DFT results

Calculations on tetragonal Al4Mn5Ta (P4/mmm) with DFT (r2SCAN) yield a magnetization M of 0.0 μB/atom.
Calculations on Cr3B2 (P4/mbm) with DFT (r2SCAN) yield a magnetization M of 0.1 μB/atom.
With DFT (r2SCAN), we obtain for orthorhombic AsCY3 (Cmcm) a magnetization M of 0.0 μB/atom.
Calculations on monoclinic Br3FRu (P2/c) with r²SCAN+rVV10 yield a magnetization M of 0.0 μB/atom.